First-principles data

We ran evGW@r2SCAN on rhombohedral lead calcium telluride Pb₄CaTe₅ in R-3m, No. 166 and found that its calculated smallest valence-to-conduction band gap at the same k-point is 1.385 eV.
When ZrTiFe2Ir2Si2 in P-4m2 is calculated with PET-OMat-S (machine-learned potential), the stiffness matrix element C44 is 69.38 GPa, the ν_H is 0.361, the polycrystalline P-wave velocity is 5.526 km s⁻¹, the aggregate shear-wave velocity V_S is 2.580 km s⁻¹ and the θ_D from elastic constants is 361.0 K.